r2SCAN predicts that rhombohedral Al4C3 (space group R-3m) has a formation energy of -0.22 eV per atom. Experiment gives it a formation enthalpy of -215.8 kJ/mol (298 K).
r2SCAN gives orthorhombic Cu5Al3 (space group No. 65) a formation energy of -0.22 eV per atom.